According to r²SCAN, Hg3Zn5S5Se3 (space group P3m1) has an a-axis lattice constant of 3.989 Å and a c lattice constant of 26.69 Å.

At the r²SCAN level, Bi substituting for Sb (site 1 of 3) in LiSb3O4Cl2 (space group Amm2) (1 in 9) shows an a-axis lattice constant of 5.328 Å, a cell parameter along the b axis of 5.322 Å, a c lattice constant of 11.86 Å, an average bond length at the dopant site (4 nearest neighbors) of 2.341 Å and a change in average atomic volume of 1.693 %.

At the PBEsol level, VMnIrNi (space group Pmmm) (remark: doubtful) shows an a-axis lattice constant of 3.578 Å, a cell parameter along the b axis of 3.658 Å and a c lattice constant of 3.671 Å.

At the PBEsol level, a (0001)-oriented slab of Hf₂Se (film thickness ~12 Å) shows an a-axis lattice constant of 3.399 Å, a ⟨dNN⟩ of 2.696 Å and a geometric thickness (center to center of the outermost atoms) of 9.738 Å.

At the r²SCAN level, Ni₃Sn₂ (space group C2/m) shows an a-axis lattice constant of 9.040 Å, a cell parameter along the b axis of 5.219 Å and a c lattice constant of 7.180 Å.

At the r²SCAN level, the point defect Se_Bi in anti-K2NiF4-type Ca₄Bi₂O (1 of 10 replaced) shows an a-axis lattice constant of 4.707 Å, a c lattice constant of 16.55 Å, an average bond length at the dopant site (9 nearest neighbors) of 3.266 Å and a change in average atomic volume of -0.989 %.

At the r²SCAN level, Rh2PtIn (space group P4/mmm) shows an a-axis lattice constant of 4.024 Å and a c lattice constant of 3.815 Å.

According to r2SCAN+D3(BJ), Pb substituting for Ag in AgNCO (space group P21/m) (1 in 8) has an a-axis lattice constant of 3.279 Å, a cell parameter along the b axis of 6.484 Å, a c lattice constant of 5.680 Å, an average bond length at the dopant site (2 nearest neighbors) of 2.578 Å and a change in average atomic volume of 5.200 %.

According to r²SCAN, Re substituting for Ca in titanite-type CaGe2O5 (space group C2/c) (25% Re) has an a-axis lattice constant of 6.473 Å, a cell parameter along the b axis of 8.802 Å, a c lattice constant of 6.950 Å, an average bond length at the dopant site (7 nearest neighbors) of 2.410 Å and a change in average atomic volume of -0.753 %.

At the r²SCAN level, the point defect W_V (12-fold site) in V₅Sb₄ (space group I4/m) (1 of 15 replaced) shows an a-axis lattice constant of 9.851 Å, a c lattice constant of 3.461 Å, an average bond length at the dopant site (12 nearest neighbors) of 2.800 Å and a change in average atomic volume of 0.400 %.

According to rev-vdW-DF2, BiSbS₃ (space group C2/m) has an a-axis lattice constant of 14.38 Å, a cell parameter along the b axis of 3.867 Å, a c lattice constant of 8.980 Å, a density of 5.690 g cm⁻³, a ⟨dNN⟩ of 2.577 Å and a conventional-cell β of 93.79 deg.

At the r²SCAN level, PtAuAg₂ (space group P-6m2) shows an a-axis lattice constant of 2.837 Å, a c lattice constant of 9.592 Å, a density of 15.10 g cm⁻³, a ⟨dNN⟩ of 2.837 Å and a minimum distance between any two atoms of 2.837 Å.